Calculated properties

Formula & Symmetry & System & Method & Remark & Result \\
\hline
SiO2 on the polar faces of 4H-SiC (model 2) & - & mean line of the regular C atoms inside the 4H-SiC in a stack & PBEsol ΔSCF on HSE06 geometries & one small model of the interface & core-level C 1s binding energy (from the valence band maximum of 4H-SiC, calibrated to one measured line) 282.26 eV \\
BaAg2Ge2 & I4/mmm & r2SCAN structure & HSE06 + Boltzmann transport with a constant mean free path & the same calculation in r2SCAN missed its lab check & apparent carrier density from the size of the mean Hall coefficient at 295 K 19.3 ×10²² cm⁻³; Hall mobility at 295 K per nm of mean free path 0.210 cm²/(V s) \\
Al on Ti's site in a stack of amorphous HfO2 between TiN(001) electrodes & - & in the electrode's outer plane at interface 1, at a site bonded to 5 N + 1 O, 8.6×10¹³ per cm² & DFT-r2SCAN & one site in one model & length of the Al atom's shortest bond, to O 1.86 Å; Bader charge of the Al atom 2.55 e \\
gaseous InCpMe & - & name: (cyclopentadienyl)(methyl)indium & ωB97M-V//ωB97X-D3(BJ) & - & change in the cation's energy on relaxing from the neutral's geometry -0.92 eV; change in the anion's energy on relaxing from the neutral's geometry (the anion is rearranged) -0.72 eV \\
rutile TiO2 & - & epitaxial (111) film fully strained on a RhO2 substrate, C2/m phase, parent rutile axes a ≤ b & DFT (LDA) & the same calculation in PBEsol on the r2SCAN+rVV10 structure missed its lab check; its symmetry isn't settled & optical permittivity along a 7.42; optical permittivity along b 7.42; optical permittivity along c 8.66 \\
gaseous SnF4(AsH3) & - & - & PBE0-D3(BJ) & - & dipole moment 5.88 D; HOMO energy -9.47 eV; calculated HOMO-LUMO gap 6.84 eV; zero-point energy 84.9 kJ/mol; standard entropy at 298 K 419 J/(mol K); harmonic wavenumber of the strongest infrared band 646 cm-1 \\
reaction Ru(dmbd)* → Ru* + dmbd* on Ru(0001) & - & dmbd: 2,3-dimethylbutadiene & rev-vdW-DF2 & this method missed its lab check; DFT didn't follow the whole path & activation barrier from the adsorbed reactant 0.74 eV \\
BaPtSb (barium platinum antimonide) & P-6m2 & - & r2SCAN + Boltzmann transport with electron-phonon scattering & this method missed its lab check on Hall coefficients for a constant mean free path; without dispersion, so weakly bound layers or chains may lie too far apart; so anisotropic that a polycrystal's value can lie far from the mean & ordinary weak-field Hall coefficient at 295 K (negative if electron-like) (field along a) 3.93 ×10⁻¹⁰ m³/C; ordinary weak-field Hall coefficient at 295 K (negative if electron-like) (field along c) 6.26 ×10⁻¹⁰ m³/C; ordinary weak-field Hall coefficient at 295 K (negative if electron-like) (averaged over directions) 4.71 ×10⁻¹⁰ m³/C; phonon-limited Hall mobility at 295 K (from the means over directions) 11 cm²/(V s) \\
Pd2Si (dipalladium silicide) & P-62m & native Si interstitial (Si_i) & r2SCAN + dilute-defect thermodynamics & not checked against measurements; the crystal distorts easily, so it may depend on the cell; a host atom left its site as it relaxed; may not be converged with the cell's size; may depend on the cell's size & effective formation energy at low temperature (stoichiometric crystal) 0.76 eV \\
zinc blende AlN with Sc on 25% of the cation sites & - & stress-free, one quasi-random Al36Sc12N48 cell & HSE06 on r2SCAN+rVV10 geometries & not checked against measurements & energy relative to the wurtzite phase 114.6 meV per formula unit \\
α-phase Al2O3(0001) surface after hydroxylation, with an areal density of bridging OH of 15.3 nm⁻² & - & reaction O-SiMe3* + AlMe3 → O-AlMe2* + SiMe4 (inhibitor's displacement; following O-H* + SiMe3(NMe2) → O-SiMe3* + HNMe2; the grafted Si is bonded to one O of the surface), lateral cell area of 1.37 nm² & ωB97M-V//r2SCAN+rVV10 & not checked against measurements; other bonds change too & reaction energy (from the separated reactants to the separated products) -1.02 eV; reaction energy (from the separated reactants to the adsorbed products, before desorption) -1.55 eV; desorption energy of the gaseous product 0.52 eV \\
noncentrosymmetric orthorhombic Pca2₁ polymorph of Hf0.5Zr0.5O2 & - & ε_biax = -3%, (101) film, one Hf16Zr16O64 SQS, monodomain, axes: 1 long, 3 along P (P = 0 in fluorite) & DFT (LDA) & not checked against measurements & piezoelectric constant d33,f of a clamped film (along its normal) -5.88 pm/V \\
Si(CF3)Cl⁺ + Cl + 2e⁻ channel in electron ionization of gaseous Si(CF3)Cl2 & - & - & PBE0-D3(BJ)//ωB97X-D3(BJ) & not checked against measurements & thermochemical threshold energy at 0 K 12.71 eV \\
W (wolfram) & Im-3m & step running along the [001] direction on the (110) facet, unreconstructed, monatomic height & DFT-PBEsol & the same calculation in r2SCAN+rVV10 missed its lab check & ratio of step energies (this one's per length to that of the step along [1-11]) 1.42; step formation energy per length (extrapolated to an isolated step from terraces 4.5 to 13.4 Å wide) 300.9 meV/Å \\
gas-phase reaction Co(EtCp)2 → Co + [CH3][CH2][C]1[CH][CH][CH][CH]1[CH]1[CH][CH][CH][C]1[CH2][CH3] & - & - & PBE0-D3(BJ) & a ground state's spin is unsure; a bond opens before this saddle, over an unknown barrier & magnitude of the transition state's imaginary frequency 493 cm-1; shortest Co-C distance in the transition state (breaking bond) 2.262 Å; longest Co-C distance in the transition state (breaking bond) 2.584 Å; C-C distance in the transition state (forming bond) 1.953 Å \\
(2×1) phase of H-covered Ge(001) & - & reaction H* + H* → H2(g) (recombinative desorption) with one atom from each of two neighbouring top atoms that aren't dimerised (GeH-H and SnH-H), lateral cell area of 2.56 nm² & transition-state theory on RPBE//r2SCAN+rVV10 & r2SCAN+rVV10 missed its lab check on barriers; a lower path may exist & log10 of the rate constant of crossing the barrier in s⁻¹ (300 °C) 2.2; log10 of the rate constant of crossing the barrier in s⁻¹ (400 °C) 4.0; log10 of the rate constant of crossing the barrier in s⁻¹ (500 °C) 5.3 \\
gaseous ZrHCl3 & - & name: trichlorohydridozirconium & ωB97X-D3(BJ) & - & Zr-H distance 1.822 Å; Zr-Cl distance (center to ligand) 2.314 Å; Cl-Zr-Cl angle 113 degrees; smallest Cl-Zr-H angle 105 degrees; largest Cl-Zr-H angle 106 degrees \\
Al & Fm-3m & Sn on Al's site & RPBE & the same calculation in PBEsol missed its lab check & isotropic principal value of the elastic dipole (positive if it expands the crystal) 5.9 eV \\
amorphous SiO2 surface with Si-CH3 species at an areal density of 4.1 nm⁻² & - & N atom (in a molecule with no bond to the surface; bonded to 2 C) of intact adsorbed imidazole, adsorbed at an areal density of 0.69/nm² & r2SCAN+rVV10 & one small patch, and a learned potential made the glass & shortest bond length N-C 1.31 Å; longest bond length N-C 1.37 Å; height above the adsorbate-free surface's top heavy atom -0.9 Å \\
isolated neutral Li–Ga atom pair & - & lowest-lying state found, unrestricted orbitals & scalar-relativistic r2SCAN & - & net number of unpaired spins (0.07 Å apart) 2; net number of unpaired spins (0.1 Å apart) 2; net number of unpaired spins (0.125 Å apart) 2; net number of unpaired spins (0.15 Å apart) 2; net number of unpaired spins (0.2 Å apart) 2; net number of unpaired spins (0.25 Å apart) 2 \\
amorphous InGaZnO4 of low density (5.24 g/cm³) & - & Ga atom (bonded to 4 O; 2.70 Å from the defect) at interstitial H (charge +1; as a hydroxyl; nearest metals Ga at 2.4 Å, Zn at 2.5 Å, Ga at 2.7 Å, Ga at 3.4 Å and Zn at 3.5 Å) & HSE06 on r2SCAN geometries & such values missed their lab check; a learned potential made the glass & quadrupole coupling C_Q of ⁷¹Ga -28.2 MHz \\
reaction SiH2OCH3* → SiHOCH3* + H* on Si-terminated ZrSi2(021) (axes c < a < b) & - & - & harmonic transition-state theory on r2SCAN+rVV10//rev-vdW-DF2 & the same calculation in rev-vdW-DF2 missed its lab check on barriers & log10 of the forward rate constant in s⁻¹ (200 °C) 7.4; log10 of the forward rate constant in s⁻¹ (300 °C) 8.3; log10 of the forward rate constant in s⁻¹ (400 °C) 8.9; log10 of the backward rate constant in s⁻¹ (300 °C, per site at unit coverages) 7.1 \\
LuOs3B2 (lutetium osmium boride) & P6/mmm & r2SCAN lattice parameters and atomic positions & PBEsol + Boltzmann transport with a constant mean free path & not checked against measurements & transverse orbital magnetoresistance Δρ/ρ (averaged over three axes, with field times mean free path at 100 T nm) 2.2 %; transverse orbital magnetoresistance Δρ/ρ (averaged over three axes, with field times mean free path at 1000 T nm) 44 %; longitudinal orbital magnetoresistance Δρ/ρ (averaged over three axes, with field times mean free path at 100 T nm) 1.2 %; longitudinal orbital magnetoresistance Δρ/ρ (averaged over three axes, with field times mean free path at 1000 T nm) 18 % \\
interstitial H2 in a-InGaZnO with In:Ga:Zn = 4:2:3 & - & averaged over void-adjacent sites & HSE06 (relaxed in HSE06) & a learned potential made the glass; not checked against measurements & lowest single-hop barrier (charge 0, from H2 to one H on metal and a hydroxyl) 0.45 eV; lowest single-hop barrier (charge 0, H2 moves to another place) 1.46 eV \\
gas-phase dissociation ZnCpEt⁻ (rearranged) → ZnEt + Cp⁻ & - & - & ωB97M-V//ωB97X-D3(BJ) & not checked against measurements; the ion is at best metastable & dissociation energy at 0 K 1.06 eV \\
gas-phase dissociative electron attachment e⁻ + GeMe(NH2) → GeMe + NH2⁻ & - & - & B2GP-PLYP-D3(BJ)//ωB97X-D3(BJ) & not checked against measurements & thermochemical threshold energy at 0 K 3.13 eV \\
Sc- and F-doped o-HfO2 (Pca2₁), Sc on 3.12% of cation sites and F on 1.56% of anion sites & - & zero pressure, single Hf31ScO63F SQS realization, uniform (no nucleation or domain walls) switching via Pbcm with through-plane O displacement past the cations & DFT-PBEsol & the same calculation in r2SCAN+rVV10 missed its lab check; real films switch at far lower fields & intrinsic coercive field from the path's steepest slope (forward) 17.5 MV/cm; intrinsic coercive field from the path's steepest slope (backward) 17.6 MV/cm \\
SiHN(CH3)2 adsorbed on Si-terminated hexagonal MoSi2(10-11) & - & - & r2SCAN+rVV10//rev-vdW-DF2 & the same calculation in rev-vdW-DF2 missed its lab check & formation energy (against CH4(g), NH3(g), SiH4(g) and H2(g)) 0.12 eV \\
amorphous In-Ga-Zn oxide (In:Ga:Zn = 1:2:1) & - & Ga atom (neighbours O at 1.83, 1.85, 1.87 and 1.87 Å; nearest metal Zn at 2.87 Å; 2.39 Å from the defect) at interstitial H (charge +1; as a hydroxyl; nearest metals Ga at 2.4 Å, Zn at 2.7 Å, In at 2.7 Å, Ga at 2.8 Å and In at 3.0 Å) & r2SCAN ΔSCF & not checked against measurements; a learned potential made the glass; without the cell's charged background, about 0.2 eV higher per unit of positive charge & core-level Ga 2p binding-energy shift (relative to its element's mean in the defect-free film) 0.84 eV \\
the gas-phase reaction AlH2(OtBu) → AlH2(OH) + Me2C=CH2 & - & - & r2SCAN-D4//PBE0-D3(BJ) & not checked against measurements & activation enthalpy at 298 K (one step) 224.6 kJ/mol \\
one Mn atom on a substrate-free 1H-WS2 single layer with an isolated S vacancy in the upper atomic plane of S & - & - & RPBE on r2SCAN+rVV10 geometries & the same calculation in r2SCAN+rVV10 missed its lab check & binding energy (at its deepest site, against the free atom, positive if bound) 2.59 eV; energy relative to the free atom (at the transition state for passing through) 2.41 eV; energy relative to an adatom on the pristine sheet (at its deepest site) -2.64 eV; energy relative to an adatom on the pristine sheet (at the transition state for passing through) 2.36 eV \\
6-atom Al cluster on the bare (001) surface of tetragonal, β-Mo2N-type W2N & - & most stable structure located, not reacted with the substrate & DFT-PBEsol & the same calculation in r2SCAN+rVV10 missed its lab check; the surface is metastable, as it has a lower form & binding energy per atom against isolated adatoms (positive if bound) -0.01 eV; energy to detach one atom as an isolated adatom -0.34 eV; energy per atom relative to the bulk metal -0.69 eV; binding energy per atom against free atoms (positive if bound) 4.50 eV; energy to split into adsorbed clusters of 4 and 2 atoms 0.04 eV; energy to split into adsorbed clusters of 3 and 3 atoms -0.19 eV \\